r²SCAN+rVV10, averaged at 300 K predicts that Ag₂PdI₄ (space group Cmce) has a mean hole mass of 0.53 mₑ. DFT-r2SCAN gives NaZnAs (space group P4/nmm) (temperature: 300) a lattice thermal conductivity in its best direction at 300 K by the Boltzmann equation in r2SCAN of 3.11 W/(m K), a mean lattice thermal conductivity with one isotope of each element at 300 K by the Boltzmann equation in r2SCAN of 2.65 W/(m K), a mean width of the phonons, as a share of their frequency, in r2SCAN at 300 K of 2.7 %, a share of the heat-carrying phonons' scattering that is by four-phonon collisions at 300 K by the Boltzmann equation in r2SCAN of 11 % and a free path beyond which half of the heat is carried at 300 K by the Boltzmann equation in r2SCAN of 7.8 nm. DFT-r2SCAN predicts that ZnSi₂O₅ (space group Cccm) has a density of 2.89 g/cm³, an energy above competing phases of 36 meV/atom and a cohesive energy of 5.78 eV/atom. r²SCAN+rVV10 gives Li₅InO₄ (space group C2/m) a net magnetic moment of 0.00 μB/atom. r²SCAN, of the electrons alone, at long wavelengths gives KAu2P (space group P4/nmm) a birefringence of 1.995 and a refractive index of 3.574. DFT-r2SCAN gives Ti₂Ge₂SbTe (space group Pmma) a formation energy of -0.52 eV/atom. DD-r²SCANH with spin-orbit coupling predicts that CaGa2As2 (space group R-3m) has an excess of the least direct gap over the band gap by DD-r2SCANH of 0.05 eV. DFT-r2SCAN predicts that BaZn₂Sn₂ (space group P4/nmm) has a formation energy of -0.47 eV/atom. a learned potential, harmonic, on a structure that the potential relaxed and DFT didn't predicts that GdOsH₄ (space group Cmcm) (element: H) has a lowest optical phonon at Γ (negative if imaginary) by a learned potential of -682 cm⁻¹, a highest phonon at Γ without the LO shift by a learned potential of 2520 cm⁻¹, a lowest phonon among the waves that double the cell (negative if imaginary) by a learned potential of -681 cm⁻¹, a most imaginary phonon (negative, or 0 if there is none) by a learned potential of -682 cm⁻¹ and a top of the phonon spectrum by a learned potential of 2520 cm⁻¹. DFT-r2SCAN gives Tc3C (space group R-3m) a net magnetic moment of 0.00 μB/atom. DFT-r2SCAN predicts that SrGeTeS (space group P21/m) has a density of 4.73 g/cm³ and a cohesive energy of 3.92 eV/atom. r²SCAN+rVV10 gives Li₃ScGeO₅ (space group P1) a volume of 11.1 Å³/atom.